* Ba3 O5 Te1 Yb2 in P4/mmm, no. 123, U: 5, valence: 3: r²SCAN+U, with Yb³⁺ and U = 5 eV uppermost filled 4f level position calculated with r2SCAN + Hubbard U -3.8 eV, lowest-lying empty 4f level position calculated with r2SCAN + Hubbard U 2.1 eV
* B3 F11 Na2 in P1, no. 1: r2SCAN B_0 18 GPa
* Mn1 Ni4 Th1 in Cccm, no. 66: r2SCAN formation enthalpy -0.4 eV/atom
* Cr4 Ge1 S8 in F-43m, no. 216: PBE net magnetic moment μ 0.0 μB per atom
* N2 Nb1 Ta1 in I-42m, no. 121: PBEsol mass density 11.94 g/cc, D(E_F) 0.37 per eV per atom
* N2 Rb1 W1 in Fd-3m, no. 227: r2SCAN mass density 6.03 g/cc, E_coh 5.12 eV/atom, D(E_F) 0.39 per eV per atom
* B7 F3 O9 in R3, no. 146: PBE formation enthalpy -2.5 eV/atom
* ZrV4N5 in R-3m, no spin: PBE G 148 GPa, Young modulus 378 GPa